Computed values

Compound & Symmetry & Theory & Result \\
\hline
rhombohedral ZrNiSi$_{4}$ (zirconium nickel silicide) & R$\bar{3}$m, no. 166 & PET-OMat-S (machine-learned potential) & lowest zone-centre optic mode frequency (negative when imaginary) 125.5 cm^-1 \\
rhombohedral intermetallic LaAuZn$_{2}$ & R3m, no. 160 & r2SCAN & heat of formation -0.49 eV atom⁻¹ \\